Computed values

Compound	Symmetry	Theory	Formation energy per atom [eV atom⁻¹]
tetragonal NaCuSe	P4/nmm, no. 129	DFT-PBEsol	-0.59